First-principles data

Crystal, Space group, System, Functional, Density of states within about 0.2 eV of the Fermi level [states/eV per atom], "Mean in-plane stress, positive in tension [GPa]"
TaMoSe2Te2, P-6m2, +3.6% biaxial strain in the (0001) plane, rev-vdW-DF2, 0.606, 4.556